First-principles data

Crystal, Space group, System, Method, Remark, Result
wurtzite GaN, P63mc, "Fe on Ga's site, charge -1, spin 2, about Cs symmetry, nucleus: Ga with 4 N at 1.91 to 1.96 Å, 3.17 Å from the atom with the most spin, mean of 2 alike", HSE06, -, ⁶⁹Ga quadrupole coupling constant -12.5 MHz; electric field gradient asymmetry parameter 0.19; site spin magnetisation (Voronoi-cell integration) 0.008 electrons; s-projected spin magnetization within the atom's PAW sphere 0.002 electrons; local p-channel spin population (PAW-sphere projection) 0.003 electrons; d-projected spin magnetization within the atom's PAW sphere 0.003 electrons
monoclinic InGaZnO4, P2/m, "V_In center, Ga and Zn ordered in rows, charge -1, spin 1, on the In site with 6 O at a mean 2.19 Å, about C2h symmetry, nucleus: Ga with 5 O at 1.87 to 2.17 Å, 4.8 Å from the atom with the most spin, mean of 4 alike", r2SCAN on HSE06 geometries, this charge is never the stable one, ⁶⁹Ga quadrupole coupling constant 8.10 MHz; site spin magnetisation (Voronoi-cell integration) 0.000 electrons
β-Ga2O3, -, "V_Ga center, charge -2, spin 1/2, on the Ga site with 4 O at a mean 1.84 Å, about Cs symmetry, nucleus: Ga with 4 O at 1.82 to 1.87 Å, 3.26 Å from the atom with the most spin, mean of 2 alike", HSE06, the state is in doubt, ⁶⁹Ga quadrupole coupling constant 15.1 MHz; electric field gradient asymmetry parameter 0.35; site spin magnetisation (Voronoi-cell integration) -0.001 electrons